When BaPbBr$_{4}$ (barium lead bromide) (P321, #150) is calculated with r2SCAN+rVV10, the net magnetic moment is 0.00 μB/atom.